Computed values

crystal & symmetry & functional & v$_t$ (polycrystal) [km/s] & elastic-constant Debye temperature T$_D$ [K] \\
\hline
TaW$_3$Mo$_4$Ru$_4$Pt$_4$ & Immm & SevenNet-0 (machine-learned potential) & 1.801 & 244.2 \\
intermetallic CoPt$_2$Cu$_4$ & P1 & EAM (force field) & 1.902 & 278.8 \\
Y3PSbAs & C2/m & PET-OMAD-S (machine-learned potential) & 2.853 & 323.8 \\
Sc3RhGaAl2SnGe & Pm & SevenNet-0 (machine-learned potential) & 1.948 & 247.2 \\
cesium rubidium palladium selenide (CsRbPdSe$_2$) & C2/m & SevenNet-l3i5+D3(BJ) (machine-learned potential) & 1.461 & 155.8 \\
sodium lithium oxide (NaLi$_3$O$_4$) & C2/m & SevenNet-l3i5 (machine-learned potential) & 3.518 & 536.0 \\
Cs$_2$Au$_4$AsP & Amm2 & MACE-MPA-0+D3(BJ) (machine-learned potential) & 1.082 & 113.4 \\
TiNb2Si5Ge & C2 & r2SCAN & 4.972 & 666.2 \\
K2LiBP2 & C2/m & PBEsol & 2.566 & 296.0 \\
intermetallic Ru$_2$RhCo$_3$ & P3m1 & PBEsol & 3.581 & 517.4 \\
Ba8Sr3CaN4Bi4 & I4/mmm & SevenNet-0 (machine-learned potential) & 1.826 & 189.0 \\
niobium nickel palladium sulfide (Nb$_4$NiPdS$_8$) & P-1 & PET-OMat-S (machine-learned potential) & 2.724 & 351.4 \\